Relaxed structures from a DFT study of these cases:
- a Ge dangling bond (backed by three Ge) with B in place of the Ge near the interface of GeO2 on Ge(001)
- a Ge dangling bond (backed by three Ge) near the interface of GeO2 on Ge(001)

They can include metastable forms and reference structures, such as a clean host or a free molecule. Learned potentials proposed many of the starting structures, and made any amorphous part.

A periodic cell (BGe123H5O63, charge -1, net moment 1 μB), relaxed in HSE06:
192
Lattice="11.3532 0 0 0 11.3532 0 0.4811 -0.3806 28.5721" pbc="T T T"
O 5.004 4.845 0.149
H 4.332 9.302 0.082
O 5.796 0.558 0.553
O 8.576 8.235 0.821
O 3.156 2.826 0.857
H 11.161 5.416 1.027
Ge 7.197 1.35 1.316
Ge 2.024 7.431 1.293
Ge 9.759 9.472 1.344
Ge 1.966 1.646 1.456
Ge 4.274 4.026 1.537
Ge 10.186 4.358 1.548
Ge 3.854 9.166 1.512
Ge 7.451 7.111 1.672
Ge 0.187 8.383 2.676
Ge 3.038 11.171 2.729
Ge 8.586 11.181 2.672
Ge 0.172 2.737 2.772
Ge 5.905 2.768 2.842
Ge 2.93 5.629 2.763
Ge 5.727 8.343 2.876
Ge 8.736 5.587 3.04
Ge 10.059 1.251 4.105
Ge 4.478 1.242 4.179
Ge 1.542 4.186 4.211
Ge 7.174 9.847 4.195
Ge 1.512 9.865 4.167
Ge 7.253 4.151 4.326
Ge 4.386 6.896 4.293
Ge 10.21 7.033 4.287
Ge 3.011 2.712 5.551
Ge 8.699 2.674 5.618
Ge 2.952 8.41 5.596
Ge 8.667 8.443 5.588
Ge 0.098 11.239 5.606
Ge 5.803 5.525 5.723
Ge 0.191 5.566 5.707
Ge 5.837 11.237 5.684
Ge 1.559 1.314 6.984
Ge 7.26 7.006 7.025
Ge 4.384 9.8 7.046
Ge 7.276 1.292 7.075
Ge 4.388 4.084 7.084
Ge 10.091 4.119 7.053
Ge 1.601 6.991 7.09
Ge 10.056 9.83 7.064
Ge 2.956 -0.112 8.424
Ge 8.656 5.563 8.429
Ge 0.171 2.708 8.458
Ge 5.835 2.69 8.482
Ge 3.002 5.547 8.498
Ge 5.829 8.39 8.464
Ge 11.489 8.394 8.464
Ge 8.663 11.233 8.512
Ge 4.381 1.276 9.867
Ge 10.114 1.295 9.9
Ge 1.573 4.12 9.903
Ge 7.249 4.156 9.859
Ge 4.439 6.96 9.91
Ge 10.065 6.963 9.872
Ge 1.565 9.815 9.867
Ge 7.224 9.808 9.913
Ge 11.516 -0.15 11.315
Ge 5.755 -0.147 11.304
Ge 3.001 2.697 11.319
Ge 8.691 2.765 11.257
Ge 5.834 5.514 11.329
Ge 11.487 5.547 11.284
Ge 3.013 8.421 11.283
Ge 8.652 8.37 11.31
Ge 7.192 1.366 12.579
Ge 1.579 6.98 12.646
Ge 1.621 1.227 12.732
Ge 10.101 4.138 12.741
Ge 7.225 6.955 12.735
Ge 10.085 9.785 12.73
Ge 4.413 4.102 12.779
Ge 4.37 9.81 12.808
Ge 8.552 -0.074 13.944
Ge 11.562 2.664 14.077
Ge 2.96 5.583 14.102
Ge 8.675 5.578 14.14
Ge 11.577 8.361 14.132
Ge 5.832 2.632 14.183
Ge 5.802 8.368 14.18
Ge 3.006 -0.115 14.312
Ge 10.048 1.227 15.357
Ge 1.65 4.06 15.495
Ge 7.255 4.131 15.527
Ge 7.145 9.973 15.46
Ge 4.259 7.034 15.617
Ge 10.147 6.96 15.55
Ge 1.569 9.739 15.722
Ge 4.654 1.08 15.772
Ge 9.098 8.969 16.536
B 5.744 10.888 16.605
Ge 10.886 10.736 16.69
Ge 8.934 2.858 16.771
Ge 5.642 5.439 16.822
Ge 3.4 2.944 16.9
Ge 11.346 5.237 16.863
O 10.094 4.069 17.294
Ge 3.025 8.463 17.31
O 4.525 4.209 17.469
O 6.464 6.39 18.088
H 0.58 5.649 18.197
O 8.469 8.786 18.185
Ge 4.886 9.89 18.179
O 10.82 0.105 18.329
O 8.429 2.133 18.313
O 2.505 2.492 18.366
O 2.164 7.466 18.601
O 4.134 -0.188 19.162
O 10.743 7.489 19.367
O 5.655 8.814 19.401
O 6.789 3.935 19.545
Ge 6.411 7.259 19.604
Ge 9.249 8.371 19.672
O 1.144 9.744 19.723
Ge 8.267 3.015 19.797
Ge 1.021 8.007 19.807
Ge 11.098 10.776 19.894
Ge 2.64 2.954 20.033
O 9.684 3.962 20.149
O 3.884 4.146 20.251
O 7.983 7.438 20.403
O 1.172 3.748 20.507
O 9.754 9.824 20.514
Ge 5.533 4.469 20.649
Ge 4.056 0.237 20.827
O 5.609 6.204 20.776
O 11.509 0.723 20.946
O 2.919 1.539 21.009
O 8.049 1.967 21.173
Ge 10.987 3.878 21.295
O 5.627 0.751 21.379
O 1.271 7.577 21.486
O 3.595 10.219 21.795
Ge 6.577 2.002 22.109
O 5.906 3.618 22.139
O 10.919 5.402 22.099
Ge 11.284 1.088 22.63
O 10.719 2.73 22.574
O 5.721 8.413 22.568
Ge 0.44 6.724 22.767
Ge 4.459 9.515 23.123
O 10.148 -0.041 23.259
O 3.425 2.889 23.633
O 10.457 7.536 23.611
O 1.341 1.006 23.657
O 7.71 6.418 23.703
O 6.944 1.616 23.756
Ge 6.128 7.183 23.762
O 1.716 6.282 23.884
H 3.898 3.638 24.005
O 4.676 6.168 23.956
O 3.259 8.651 24.053
O 5.053 10.826 24.112
Ge 3.194 6.976 24.528
Ge 6.557 0.158 24.618
Ge 2.123 2.254 24.589
Ge 9.244 6.714 24.595
O 7.93 10.436 24.574
Ge 9.536 -0.248 24.882
O 0.989 3.533 24.908
O 10.04 5.247 25.121
O 6.048 8.226 25.171
O 10.408 9.812 25.644
H 9.527 1.032 25.693
O 2.811 1.53 26.02
Ge 11.242 4.318 25.988
O 8.729 7.615 26.016
O 6.402 0.675 26.28
O 3.079 6.766 26.263
Ge 7.097 8.003 26.527
O 1.659 10.246 26.46
O 10.385 3.03 26.817
O 0.472 7.771 26.941
Ge 11.515 9.479 26.917
Ge 2.658 0.167 27.075
O 0.865 5.14 27.19
O 6.407 6.605 27.295
Ge 1.745 6.655 27.418
O 4.191 10.765 27.444
O 6.896 9.451 27.48
Ge 5.929 10.929 27.535
O 8.105 4.333 27.691
Ge 9.358 3.224 28.233
O 1.8 0.659 28.511
Ge 6.946 5.412 28.456
O 10.842 9.922 28.47
O 8.623 1.652 28.555

A periodic cell (BGe123H5O63, charge -2), relaxed in HSE06:
192
Lattice="11.3532 0 0 0 11.3532 0 0.4811 -0.3806 28.5721" pbc="T T T"
O 5.008 4.845 0.143
H 4.324 9.303 0.068
O 5.797 0.565 0.551
O 3.16 2.833 0.845
O 8.583 8.239 0.81
H 11.153 5.419 1.013
Ge 7.2 1.354 1.318
Ge 2.024 7.433 1.298
Ge 9.763 9.476 1.345
Ge 1.97 1.654 1.45
Ge 4.277 4.03 1.535
Ge 10.187 4.361 1.549
Ge 3.854 9.169 1.502
Ge 7.459 7.118 1.67
Ge 0.189 8.388 2.678
Ge 3.041 11.177 2.715
Ge 8.59 11.185 2.67
Ge 0.178 2.741 2.769
Ge 5.908 2.775 2.841
Ge 2.934 5.631 2.764
Ge 5.73 8.348 2.863
Ge 8.74 5.594 3.041
Ge 10.066 1.255 4.103
Ge 4.478 1.245 4.173
Ge 1.545 4.189 4.212
Ge 7.177 9.846 4.19
Ge 1.518 9.876 4.16
Ge 7.259 4.156 4.326
Ge 4.396 6.901 4.286
Ge 10.217 7.037 4.29
Ge 3.015 2.715 5.549
Ge 8.704 2.676 5.617
Ge 2.959 8.416 5.582
Ge 8.671 8.446 5.586
Ge 0.105 11.244 5.606
Ge 5.81 5.53 5.723
Ge 0.197 5.571 5.708
Ge 5.839 11.24 5.674
Ge 1.566 1.319 6.986
Ge 7.268 7.01 7.028
Ge 4.39 9.804 7.043
Ge 7.277 1.29 7.067
Ge 4.394 4.087 7.082
Ge 10.098 4.122 7.053
Ge 1.614 7 7.081
Ge 10.062 9.833 7.062
Ge 2.962 -0.111 8.425
Ge 8.663 5.564 8.432
Ge 0.176 2.712 8.461
Ge 5.84 2.687 8.473
Ge 3.01 5.558 8.491
Ge 0.15 8.398 8.456
Ge 5.834 8.394 8.464
Ge 8.663 11.234 8.503
Ge 4.388 1.278 9.868
Ge 10.111 1.293 9.893
Ge 1.584 4.131 9.897
Ge 7.251 4.15 9.852
Ge 4.447 6.964 9.914
Ge 10.081 6.97 9.866
Ge 1.57 9.819 9.871
Ge 7.232 9.811 9.913
Ge 5.756 -0.15 11.311
Ge 11.513 -0.143 11.307
Ge 2.999 2.701 11.309
Ge 8.692 2.761 11.251
Ge 5.843 5.508 11.32
Ge 11.498 5.551 11.281
Ge 3.026 8.431 11.29
Ge 8.663 8.366 11.299
Ge 7.196 1.365 12.584
Ge 1.591 6.982 12.647
Ge 1.629 1.222 12.717
Ge 10.109 4.134 12.728
Ge 7.238 6.948 12.718
Ge 10.09 9.786 12.731
Ge 4.422 4.098 12.777
Ge 4.378 9.813 12.837
Ge 8.548 -0.08 13.954
Ge 11.567 2.656 14.046
Ge 2.974 5.585 14.105
Ge 8.683 5.572 14.115
Ge 0.241 8.365 14.135
Ge 5.835 2.624 14.195
Ge 5.822 8.365 14.187
Ge 3.031 -0.099 14.339
Ge 10.061 1.224 15.351
Ge 1.654 4.05 15.478
Ge 7.266 4.136 15.523
Ge 10.152 6.955 15.528
Ge 7.124 9.984 15.477
Ge 4.258 7.059 15.621
Ge 1.609 9.725 15.734
Ge 4.697 1.065 15.817
Ge 9.098 8.962 16.514
B 5.731 10.869 16.611
Ge 10.904 10.72 16.673
Ge 8.948 2.859 16.765
Ge 11.348 5.23 16.837
Ge 5.639 5.446 16.812
Ge 3.407 2.94 16.893
O 10.107 4.062 17.317
Ge 3.035 8.447 17.352
O 4.521 4.217 17.465
O 6.46 6.373 18.104
H 0.594 5.676 18.155
O 8.487 8.737 18.169
Ge 4.905 9.903 18.18
O 10.832 0.095 18.316
O 8.446 2.135 18.314
O 2.495 2.513 18.365
O 2.176 7.436 18.667
O 4.093 -0.207 19.171
O 10.742 7.46 19.429
O 5.657 8.816 19.415
O 6.775 3.918 19.545
Ge 6.408 7.26 19.606
Ge 9.249 8.357 19.671
Ge 8.263 3.012 19.792
Ge 1.024 7.991 19.843
O 1.132 9.73 19.753
Ge 11.089 10.767 19.881
Ge 2.631 2.963 20.029
O 9.661 3.98 20.174
O 3.873 4.157 20.266
O 7.977 7.439 20.413
O 1.163 3.751 20.522
O 9.733 9.829 20.496
Ge 5.527 4.47 20.647
Ge 4.036 0.237 20.826
O 5.618 6.202 20.792
O 11.494 0.72 20.935
O 2.912 1.551 21.012
O 8.04 1.957 21.166
Ge 10.976 3.881 21.303
O 5.611 0.74 21.387
O 1.272 7.587 21.534
O 3.572 10.234 21.819
Ge 6.568 1.996 22.099
O 5.9 3.612 22.137
O 10.918 5.392 22.135
Ge 11.275 1.082 22.617
O 10.704 2.722 22.575
O 5.706 8.417 22.574
Ge 0.434 6.722 22.793
Ge 4.445 9.52 23.131
O 10.147 -0.052 23.256
O 1.331 1.006 23.65
O 3.413 2.896 23.624
O 10.447 7.535 23.629
O 6.94 1.61 23.748
O 7.698 6.416 23.71
Ge 6.117 7.185 23.762
O 1.703 6.28 23.921
H 3.881 3.65 23.994
O 4.666 6.169 23.961
O 3.252 8.652 24.068
O 5.048 10.822 24.129
Ge 3.188 6.977 24.544
Ge 6.555 0.159 24.616
Ge 2.112 2.256 24.578
Ge 9.231 6.712 24.603
O 7.927 10.435 24.574
Ge 9.534 -0.25 24.879
O 0.979 3.534 24.904
O 10.023 5.242 25.132
O 6.04 8.225 25.174
O 10.404 9.813 25.647
H 9.524 1.033 25.686
O 2.809 1.533 26.005
Ge 11.236 4.318 25.989
O 8.72 7.617 26.021
O 6.406 0.68 26.279
O 3.086 6.768 26.278
Ge 7.088 8.005 26.531
O 1.656 10.255 26.454
O 10.386 3.029 26.82
O 0.478 7.775 26.932
Ge 11.517 9.481 26.917
Ge 2.655 0.176 27.069
O 0.864 5.143 27.185
O 6.402 6.606 27.298
Ge 1.745 6.657 27.428
O 4.189 10.776 27.437
O 6.892 9.457 27.477
Ge 5.928 10.937 27.535
O 8.107 4.337 27.687
Ge 9.357 3.227 28.236
O 1.799 0.677 28.5
O 8.619 1.654 28.547
Ge 6.951 5.414 28.46
O 10.851 9.926 28.469
